Calculated properties

At the PBEsol on r2SCAN+rVV10 geometries level, the monoclinic-phase (P21/c) ZrO$_{2}$ (001) capacitor with shorted O-terminated RuO$_{2}$(100) top and bottom electrodes (8 cation planes thick, clamped to the polar phase's lattice, twofold axis a along the polar phase's long axis, rutile RuO2 strained to fit the film, abrupt single-domain model) (remark: not checked against measurements; an electrode reconstructed; an energy is sensitive to spin; an electrode reconstructed in the reference capacitor; the film didn't stay polar in the reference capacitor) shows an energy relative to the same capacitor with a film that started polar of 13 meV per formula unit.